DFT results

When NbIrCu4 in F-43m is calculated with DFT-LDA (remark: without LO-TO splitting), the highest zone-center phonon is 426 cm-1.
When ZnTiF6 in Fm-3m (at 12 GPa) is calculated with evGW0@r2SCAN, the computed smallest direct gap is 10.14 eV.